First-principles data

Compound & Space group & Method & Remark & Result \\
\hline
triclinic Be₂Al₂Si₂P₃N₃ & #1 & DFT (PBEsol) & - & volume 12.6 Å³/atom \\
tetragonal CsMgAs & #129 & DFT (PBEsol) & - & elastic Debye temperature 208.0 K \\
monoclinic Ta₁₀VMo & #12 & PET-OMat-S (machine-learned potential) & without LO-TO splitting & highest zone-center phonon 202 cm-1 \\
hexagonal Ba₂AgCuBi₂ & #187 & MS2 & doubtful: it includes the strain energy of another functional's geometry & formation energy -0.62 eV/atom \\